DFT results

AcPa9O20 in P-1 | r²SCAN | magnetic polarization J 0.22 T | spin polarisation at the Fermi level 99 %
CuNiCoSe4 in Imma | r²SCAN | magnetic polarization J 0.026 T | spin polarisation at the Fermi level 34 %
Ni5Pt4Cu4 in I4/m | r²SCAN | magnetic polarization J 0.35 T | spin polarisation at the Fermi level -70 %
BaCuNpS4 in P2_1/m | r²SCAN | magnetic polarization J 0.23 T | spin polarisation at the Fermi level 68 %
MnW3(PO4)6 in R3 | r2SCAN+U | magnetic polarization J 0.17 T
Rb3PuF7 in Cm | r²SCAN | magnetic polarization J 0.20 T
KCu2SnF8 in P-1 | r2SCAN+U | magnetic polarization J 0.065 T | spin polarisation at the Fermi level -100 %
Fe3C in R-3c | r²SCAN | magnetic polarization J 1.99 T | spin polarisation at the Fermi level -55 % [experiment: Fe3C (cementite, Pnma): saturation magnetisation 1.24 T]
ScCo3As2 in C2/m | r²SCAN | magnetic polarization J 0.032 T | spin polarisation at the Fermi level 28 %
Li8LuO6 in R-3 | r²SCAN | magnetic polarization J 0.085 T | spin polarisation at the Fermi level -92 %